We ran vdW-DF3-opt2 on K substituting for Ag in Cs2AgBiCl6 double perovskite [Fm-3m] (1 in 4) and found that its computed widest gap near the Fermi level is 1.692 eV and its computed gap between filled and empty levels is 1.692 eV. As measured, undoped Cs2AgBiCl6 (elpasolite (double perovskite), Fm-3m) has a band gap of 2.77 eV (powder, indirect).

We ran optB88-vdW on LaTlSeTe [R3m, no. 160] and found that its computed widest gap near the Fermi level is 1.286 eV and its computed gap between filled and empty levels is 1.286 eV.

When a P(S) center (next to 3 Ba and 3 Pb) in BaPb2S3 [P-3m1, no. 164] (x_P = 16.7%) is calculated with r2SCAN meta-GGA (remark: doubtful: the moment doesn't fit the electron count, so bands are partly filled on this k-mesh), the computed widest gap near the Fermi level is 1.020 eV and the computed gap between filled and empty levels is 0.000 eV.

When Sb substituting for P in Be2GeSiP4 [I-4] (1 in 16) is calculated with HSE06 hybrid DFT, the computed widest gap near the Fermi level is 1.332 eV and the computed gap between filled and empty levels is 1.332 eV.

We ran PBEsol0 on a Pb(Ti) center (site 1 of 2) in barium titanate [C2221, no. 20] (substituted fraction x = 1/6) and found that its computed widest gap near the Fermi level is 4.402 eV and its computed gap between filled and empty levels is 4.402 eV. Experimentally, undoped BaTiO3 (perovskite, P4mm) has a band gap of 3.3 eV (approximate).

We ran WC on Ge substituting for Al in BiAlB2O6 [C2] (1 in 4) and found that its computed widest gap near the Fermi level is 3.351 eV and its computed gap between filled and empty levels is 0.115 eV.

When beta-nickel oxalate is calculated with HSE06 hybrid DFT (remark: not the ground state), the computed widest gap near the Fermi level is 4.497 eV, the computed gap between filled and empty levels is 4.497 eV and the largest spin moment on one atom is 1.763 μB.

We ran HSE06 hybrid DFT on a Bi(Ag) center in Ag3NO3Se [R3c, no. 161] (substituted fraction x = 1/12) and found that its computed widest gap near the Fermi level is 1.160 eV and its computed gap between filled and empty levels is 0.838 eV.

When an As(O) center (3-fold site) in m-hafnium oxide (substituted fraction x = 1/16) is calculated with DFT (PBEsol) (remark: doubtful), the computed widest gap near the Fermi level is 1.454 eV. In experiments on undoped HfO2 (monoclinic, P21/c), the band gap is 6.0 eV (approximate).

We ran HISS on Se substituting for Te in Al2GeTe [I-42d] (1 in 10) and found that its computed widest gap near the Fermi level is 1.872 eV and its computed gap between filled and empty levels is 1.872 eV.

We ran DD-r²SCANH on a Fe(Mg) center in alpha-magnesium sesquicarbide (substituted fraction x = 1/16) (remark: doubtful: the step to a band edge, which was taken from another method's bands, may not hold here) and found that its computed widest gap near the Fermi level is 2.533 eV and its computed gap between filled and empty levels is 2.533 eV.

We ran DFT (PBEsol) on a V(F)[0] center (5-fold site) in Rb2CrF5 [P4/mmm, no. 123] (cell size N_atoms = 32) (remark: doubtful) and found that its computed widest gap near the Fermi level is 0.436 eV.

We ran DD-PBE0 on ordered Ga0.75Al0.25P [I212121, no. 24] and found that its computed widest gap near the Fermi level is 2.165 eV and its computed gap between filled and empty levels is 2.165 eV.

When mercury(II) cyanamide [P21/c, no. 14] is calculated with M08-HX, the computed widest gap near the Fermi level is 5.431 eV and the computed gap between filled and empty levels is 5.431 eV.

When Cu substituting for Pd in SrPdBi2O6 [R3] (1 in 4) is calculated with r²SCAN+D3(BJ)-ATM, the computed widest gap near the Fermi level is 0.355 eV and the computed gap between filled and empty levels is 0.344 eV.

We ran HSE12 on LiCa2NSe [P4/mmm, no. 123] and found that its computed widest gap near the Fermi level is 2.150 eV and its computed gap between filled and empty levels is 2.150 eV.